Formula, Space group, Case, Method, Computed E_gap [eV], experimental value
Al2 N3 Sc1, P63mc, -, DFT-PBE, 3.25, -
As1 B2 N1, P-6m2, on the lattice of B2NP, r2SCAN+rVV10, 0.29, -
Cd1 Se1, P63/mmc, -, DFT-HSE06, 1.20, Cd1 Se1 (phase not stated): band gap 1.8 eV (bulk value)
CsLaSn2S6, P4/mmm, -, DFT-r2SCAN, 0.00, -
Ga2 In4 Lu1 Y1, Pmm2, +3% biaxial strain in the (001) plane, vdW-DF-C09, 0.00, -
Hf3 N4 Nb1, Pm-3m, -, PW91, 0.00, -
AlN, F-43m, -, GW (G0W0 from PBE), 4.74, "band gap 5.4 eV (zincblende, indirect)"
SrC2, I4/mmm, on the lattice of CaC2, DFT-PBE, 1.02, -